DFT (r2SCAN) gives a Ga atom (bonded to 4 O; 3.57 Å from the defect) at an O vacancy holding one H (charge +1; as H on metal; the missing O was bonded to 2 Ga and 1 Zn; nearest metals Ga at 1.7 Å, Zn at 1.8 Å, Ga at 3.0 Å, Zn at 3.3 Å and Ga at 3.5 Å) in gallium zinc oxide (amorphous, 2 Ga per 1 Zn) (remark: such values missed their lab check; a learned potential made the glass) a nuclear quadrupole coupling constant C_Q of ⁷¹Ga of -6.8 MHz and an electric field gradient asymmetry parameter of 0.69.

HSE06 on r2SCAN geometries predicts that an O atom (bonded to 1 In, 1 Ga and 2 Zn; 2.51 Å from the defect) at interstitial H (charge -1; as H on metal; nearest metals In at 1.8 Å, Ga at 2.2 Å, Zn at 2.6 Å, Zn at 2.7 Å and Ga at 2.9 Å) in amorphous In-Ga-Zn oxide (In:Ga:Zn = 5:1:6) (remark: such values missed their lab check; a learned potential made the glass; usually not the lowest form at this charge; the sign means little, as η is near 1) has an electric quadrupole coupling constant C_Q of the O-17 nucleus of 1.51 MHz.

rev-vdW-DF2 predicts that the band of the antisymmetric N-H stretch of weakly hydrogen-bonded NH2 bonded to N (one mode per cell) at the reacting site after the step O-MoCl4* + N2H4 → O-MoCl3(NHNH2)* + HCl (earlier: MoCl5 binds at O-H and loses Cl as HCl) on α-cristobalite SiO2(101) surface with 4.9 single silanol groups per nm² (1.6 nm² cell) (remark: such values missed their lab check in r2SCAN+rVV10; the product may have lower forms) has a harmonic vibrational wavenumber ν̃ of 3477 cm-1.

r2SCAN+rVV10 with HSE06 band edges predicts that the point defect I_Sb in ordered AlSb0.75As0.25 (P-43m) (an ordered alloy) (remark: a further charge may be stable) has a max. stable charge state q of 2 e and a lowest stable charge state of 0.00 e.

binary-encounter-Bethe (BEB) theory on G0W0 levels//ωB97X-D3(BJ) gives gaseous As(NH2) (name: amidoarsenic) (remark: not checked against measurements; a ground state's spin is unsure) a Maxwell-averaged electron ionisation rate coefficient ⟨σv⟩ at Te = 2 eV of 5.5e-16 m³/s, a Maxwell-averaged electron ionisation rate coefficient ⟨σv⟩ at Te = 3 eV of 3.2e-15 m³/s, a Maxwell-averaged electron ionisation rate coefficient ⟨σv⟩ at Te = 5 eV of 1.5e-14 m³/s and a Maxwell-averaged electron ionisation rate coefficient ⟨σv⟩ at Te = 10 eV of 6.3e-14 m³/s.

rev-vdW-DF2 gives bond scission in SiBrN(CH3)2* to give N(CH3)2* and SiBr* on ZrSi2(021) with Si termination (axis convention c < a < b) a N-Si bond length in the transition state (breaking bond) of 2.60 Å, a ν_imag of the transition state (magnitude, slab frozen) of 187 cm-1, a q_Bader(ads) at the TS of -0.76 e and a ZPE difference between transition state and initial state of -0.02 eV.

PBEsol on r2SCAN geometries gives an extra Ni atom in amorphous GeO2 (mean over cells' lowest sites) (remark: not checked against measurements; a learned potential made the glass; charge or spin leaves the guest in some cells) a charge-state transition level (0/-1) referenced to the VBM of 3.27 eV.

r2SCAN+rVV10 gives a surface Hf atom (bonded to 6 O, and to N of the adsorbate; 1.1 Å below the adsorbate-free surface's top heavy atom) beside intact adsorbed NF3 on pristine (-111) facet of m-HfO2 (coverage 0.76 per nm²) (remark: at best metastable, as a reacted form is lower) a smallest bond length d(Hf–O) of 2.02 Å, a largest bond length d(Hf–O) of 2.24 Å and a Hf–N bond length to the adsorbate of 2.59 Å.